[TASK on r2SCAN geometries] 3C-SiC crystal (F-43m) with 1.5×10²¹ aluminum atoms per cubic centimeter incorporated on 3.12% of its silicon sites, non-SOC calculation, ordered array of neutral impurities, host at its undoped r2SCAN lattice constants (remark: not checked against measurements): no. of itinerant holes per dopant atom = 1
[r2SCAN] gallium-doped SiGe (F-43m) with a dopant concentration of 8.7×10²⁰ atoms/cm³ (3.7% of the germanium replaced), periodically doped ordered alloy, neutral impurities, r2SCAN cell parameters from before doping, excluding SOC (remark: not checked against measurements): no. of itinerant holes per dopant atom = 1